gaseous LaCl3(NCMe), name: (acetonitrile)trichlorolanthanum
functional: ωB97M-V//ωB97X-D3(BJ)
Cl 3p AO contribution to the ionized MO (vertical ionization): 96 %
rms radius of the hole orbital for vertical ionization: 2.7 Å